1. Ta (space group No. 229), Zr substituting for Ta at a ⟨100⟩ edge dislocation, Burgers vector b = ⟨100⟩, ξ = ⟨011⟩, glide on (011), linear defect density of 1 per 9.3 Å: GGA-PBEsol distance from Zr to its nearest atom (in the bulk) 2.89 Å, Löwdin charge of Zr (in the bulk) -0.04 e
2. Si (space group No. 227), Lomer edge dislocation with an Zr interstitial, Burgers vector 1/2⟨110⟩, line along ⟨110⟩, glide plane (001), core structure: 5/7 ring, one defect per 15.4 Å of line: r2SCAN meta-GGA (remark: the crystal between the cell's cores is strongly sheared) distance from Zr to its nearest atom (at the core, charge 0) 2.60 Å, Löwdin charge of Zr (at the core, charge 0) 0.52 e, distance of its best site from the core's centre (charge 0) 1.6 Å, excess Voronoi volume of its best site in the clean core (charge 0) 11.7 %